Computed values

| compound | symmetry | method | remark | formation enthalpy [eV atom⁻¹] |
|---|---|---|---|---|
| HgZn₃S₃Te | P3m1, #156 | PBEsol+D3(BJ) | doubtful: it includes the strain energy of another functional's geometry | -0.5 |
| lithium hydrogen selenide | Ama2, #40 | DFT (PBEsol) | - | -0.6 |
| HfZrPb | P4/nmm | DFT (PBEsol) | - | -0.2 |
| Sc₆AsPS₄ | C2/m, #12 | hybrid DFT (HSE06) | - | -1.9 |
| InGaAsP | R3m, #160 | DFT (PBEsol) | - | -0.1 |
| Cs₂NaTaTe₄ | I4̄2m, #121 | PET-OMat-S (machine-learned potential) | - | -0.8 |
| Au2InZn3 | P-4m2 | DFT (r2SCAN) | - | -0.2 |
| V₃Al | P4/mmm, #123 | DFT-LDA | - | -0.2 |